[r²SCAN] MgRhB (space group #180): interband ε2 (3 eV) = 13, interband ε2 (5 eV) = 9.2
[r²SCAN] Hf5Zr5Sn6 (space group #38): nearest neighbours (Hf–Hf) = 2.88 Å, nearest neighbours (Hf–Sn) = 2.90 Å, nearest neighbours (Zr–Sn) = 2.90 Å